Computed values

Ge solute at the Σ19 (116)/[1-10] symmetrical tilt grain boundary of bcc Mo (solute swapped for a Mo atom 0.9 Å from the plane of the boundary, one per 0.61 nm² of boundary area) was studied in r²SCAN (remark: this method missed its lab check), where its segregation energy from a substitutional site in bulk Mo (negative if bound) equals -1.26 eV.